r2SCAN run on La3RuPb [Cmcm] finished: net moment = 0.11 μB/atom
r2SCAN run on N₄WZr₂ [Cm] finished: net moment = 0.00 μB/atom